First-principles data

r2SCAN+rVV10 gives ZrCl4 adsorbed on hydroxyl-terminated MgO(111) with 13.1 bridging OH groups per nm² (molecular adsorbate, areal density 1.09 nm⁻²) a shortest bond from adsorbate Zr to surface O of 2.24 Å, a shortest hydrogen bond (O-H···Cl, from the surface's H to the acceptor) of 2.06 Å and a largest change in Zr-Cl bond length on adsorption of 0.204 Å. r2SCAN gives C on Ge's site next to S on Ge's site in diamond-cubic Ge (space group Fd-3m) (net spin 1 μB at charge +1 and 0 μB at charge 0) a mass-weighted displacement ΔQ between the charge states (+1/0) of 1.21 amu^½ Å and a largest displacement of an atom between the charge states (+1/0) of 0.05 Å. rev-vdW-DF2 predicts that the reaction MoOCl4* → MoCl4* + O* on Mo(110) precovered with 10.7 CO per nm² (1.12 nm² cell) (remark: this method missed its lab check on clean surfaces' barriers; a pose with a barely broken bond is lower; an adsorbed state may be short-lived; it may split as it lands; the layer rearranges into a higher form than its reference, and a lower one may exist; only an estimate, as no saddle converged) has an activation barrier from the adsorbed reactant of 0.06 eV. HSE06 predicts that Mg on Si's site next to Si on C's site in 4H-SiC (space group P63mc) (4H polytype, charge +3, spin 1/2, on the quasi-cubic site of C and the quasi-cubic site of Si, about Cs symmetry, nucleus: Si with 4 C at 1.82 to 1.97 Å, 1 Mg at 2.39 Å and 3 Si at 2.45 to 2.49 Å, part of the defect, 4.29 Å from the atom with the most spin) has a net spin on the atom (in its Voronoi cell) of 0.000 electrons and a net p spin on the atom (in its PAW sphere) of 0.001 electrons. HSE06 ΔSCF on r2SCAN+rVV10 geometries gives a C atom (in C13H17HfO; bonded to 3 H and C; one of 2 alike) of reacted Hf(MeCp)2Me(OMe) (split into C13H17HfO (on O) and CH3 (on Cu)) on bare Cu2O(111) (coverage 0.81 per nm²) (remark: not checked against measurements; another termination may be more stable; the surface is metastable, as it has a lower form; includes a rearrangement of the slab; other products may be lower) a core-level C 1s binding-energy shift (relative to C bonded to 3 H and C in gaseous Hf(MeCp)2Me(OMe)) of -0.28 eV. RPBE//r2SCAN+rVV10 predicts that initially clean Ru(10-10) after adsorption of 13.1 N atoms per nm² (0.92 nm² surface cell) (remark: a rebuilt layer, which a real surface needn't reach; r2SCAN+rVV10 missed its lab check on level shifts; r2SCAN+rVV10's magnetism here may be an artefact) has a work function of 4.70 eV and a change in work function from the unmodified surface of 0.13 eV. HSE06 on r2SCAN geometries gives an O atom (bonded to 2 In and 2 Ga; 3.44 Å from the defect) at interstitial H (charge -1; as a hydroxyl; nearest metals Ga at 2.4 Å, In at 2.7 Å, Ga at 2.8 Å, Ga at 3.1 Å and Ga at 3.2 Å) in amorphous In-Ga oxide (In:Ga = 1:2) (remark: such values missed their lab check; a learned potential made the glass; metals trap two of the electrons, and in HSE06 such forms are almost never as stable as charge +1; includes a lasting rearrangement of the glass) a quadrupole coupling C_Q of ¹⁷O of -1.96 MHz. LAK ΔSCF on r2SCAN geometries predicts that amorphous In-Ga-Zn oxide (In:Ga:Zn = 10:1:1) (defect-free) (remark: such values missed their lab check; a learned potential made the glass) has a change in the mean binding-energy difference O 1s less Ga 2p (relative to crystalline β-Ga2O3, mean over 7 quenched samples) of -0.45 eV, a change in the mean binding-energy difference O 1s less Ga 2p (relative to crystalline β-Ga2O3, lowest of 7 quenched samples) of -0.56 eV, a change in the mean binding-energy difference O 1s less Ga 2p (relative to crystalline β-Ga2O3, highest of 7 quenched samples) of -0.33 eV, a scatter (1σ) of the change in the mean binding-energy difference O 1s less Ga 2p (over 7 quenched samples) of 0.09 eV, a change in the mean binding-energy difference O 1s less In 3d (relative to crystalline In2O3, mean over 7 quenched samples) of -0.09 eV and a change in the mean binding-energy difference O 1s less In 3d (relative to crystalline In2O3, lowest of 7 quenched samples) of -0.15 eV. optB86b-vdW on r2SCAN geometries gives vacancy-mediated beryllium diffusion in Al2Au (space group Fm-3m) (replacing aluminum, with an aluminum-site vacancy as its partner) (remark: not checked against measurements) a solute-vacancy binding energy (positive if they attract) of 0.01 eV. r2SCAN-D4//ωB97X-D3(BJ) gives the gas-phase dissociative ionization e⁻ + Y(NMe2)3 → Y(NMe2)2 + NMe2⁺ (rearranged) + 2 e⁻ (remark: not checked against measurements) a thermochemical threshold energy at 0 K of 9.26 eV. r2SCAN gives the calcium–hydrogen complex (Ca(La)–H(i)) in rhombohedral perovskite AlLaO3 (charge 0, C1 symmetry, local vibrational mode: the 2nd highest of 3, a bend or wag of H across its bond to O) a share of the mode's kinetic energy (on the defect's H) of 0.95, a share of the mode's kinetic energy (on an O 0.99 Å from the defect's H) of 0.02 and an angle of the motion from the c axis (for the defect's H) of 76 degrees. rev-vdW-DF2 predicts that the surface reaction RhCl(CO)2_ads → Rh(CO)2_ads + Cl_ads on single-crystal Rh(100) (remark: this method puts whole depositions too far uphill) has a reaction energy (each species adsorbed separately) of -0.50 eV.